1. fcc palladium, at 15 GPa: GGA-PBEsol electrical resistivity at 300 K 6 μΩ cm; vs observed: Pd (Fm-3m) at ambient pressure: resistivity 11 μΩ cm (bulk)
2. Nb$_3$Mo in No. 225: RPBE calculated energy band gap 0.0 eV